| Formula | Case | Method | Remark | Result |
|---|---|---|---|---|
| wurtzite-structure AlN containing 16.7 at.% zinc and 16.7 at.% hafnium relative to total cations | zero stress, single Al32Zn8Hf8N48 SQS, lowest-energy unconstrained switching path found, 48 f.u. reversed | r2SCAN | not checked against measurements | transition-state energy for polarization switching, relative to the initial polar state 69.9 meV per formula unit |
| polar orthorhombic (Pca21) HfO2 with Ca on 3.12% of the cation sites and compensating vacancies on 1.56% of the O sites | (111) film at -3% biaxial strain, one quasi-random Hf31CaO63 cell, uniform polarization reversal with the polar and spacer layers swapping roles | r2SCAN+rVV10 | not checked against measurements | transition-state energy for polarization switching, relative to the initial polar state 49.6 meV per formula unit; E_reversed − E_initial (dopants fixed in place) 34.4 meV per formula unit; Ps = ΔP/2 along the c axis 54.6 μC/cm2; Ps (⊥ film plane) 32.9 μC/cm2 |